With HSE06 hybrid DFT, we obtain for the ($\mathrm{Ti_{Hf}}$ + $\mathrm{Zr_{Hf}}$) complex in m-HfO$_2$ (charge +1, spin 1/2, about C1 symmetry, nucleus: O with 1 Ti at 1.88 Å and 2 Hf at 2.16 to 2.21 Å, 2.59 Å from the atom with the most spin) a principal component of A(¹⁷O) with the smallest absolute value of 0.37 MHz, a ¹⁷O principal hyperfine coupling constant (middle by magnitude) of -0.48 MHz, a largest-magnitude principal value of the ¹⁷O hyperfine tensor of -44.9 MHz and a core-polarisation term of the isotropic ¹⁷O HFCC of 13.0 MHz. With HSE06 hybrid DFT, we obtain for Rh on Al's site in alpha-Al2O3 in R-3c (charge +1, spin 1/2, about C1 symmetry, nucleus: O with 3 Al at 1.89 to 2.05 Å and 1 Rh at 1.98 Å, 1.98 Å from the atom with the most spin, mean of 2 alike) a principal component of A(¹⁷O) with the smallest absolute value of 2.13 MHz, a ¹⁷O principal hyperfine coupling constant (middle by magnitude) of 4.15 MHz, a largest-magnitude principal value of the ¹⁷O hyperfine tensor of -11.7 MHz and a core-polarisation term of the isotropic ¹⁷O HFCC of 2.36 MHz. With HSE06 hybrid DFT, we obtain for the ($\mathrm{Al_{Zr}}$ + $\mathrm{La_{Hf}}$) complex in ordered Hf$_{0.5}$Zr$_{0.5}$O$_2$ in Pc (polar orthorhombic phase, Hf and Zr in alternate (001) planes, charge -1, spin 1/2, about C1 symmetry, nucleus: O with 1 O at 2.11 Å, 1 Zr at 2.12 Å and 2 Hf at 2.13 to 2.17 Å, 2.11 Å from the atom with the most spin) (remark: this charge is never the stable one) a principal component of A(¹⁷O) with the smallest absolute value of 2.24 MHz, a ¹⁷O principal hyperfine coupling constant (middle by magnitude) of 3.05 MHz, a largest-magnitude principal value of the ¹⁷O hyperfine tensor of -226 MHz and a core-polarisation term of the isotropic ¹⁷O HFCC of 65.2 MHz. With HSE06 hybrid DFT, we obtain for the ($\mathrm{C_{O}}$ + $\mathrm{Sn_{Ga}}$) complex in monoclinic Ga$_2$O$_3$ (charge 0, spin 1/2, on the Ga site with 6 O at a mean 2.00 Å and the O site with 3 Ga at a mean 1.87 Å, about Cs symmetry, nucleus: O with 4 Ga at 1.89 to 2.09 Å, 2.98 Å from the atom with the most spin, mean of 2 alike) (remark: this charge is never the stable one) a principal component of A(¹⁷O) with the smallest absolute value of -2.87 MHz, a ¹⁷O principal hyperfine coupling constant (middle by magnitude) of -3.02 MHz, a largest-magnitude principal value of the ¹⁷O hyperfine tensor of -7.13 MHz and a core-polarisation term of the isotropic ¹⁷O HFCC of 0.78 MHz.